DFT results

Ti4Pt4In2BiSb in I-4 | AM05 | energy of mixing from Ti2Pt2InSb and Ti2Pt2InBi in the I-42d structure: 0.754 meV/atom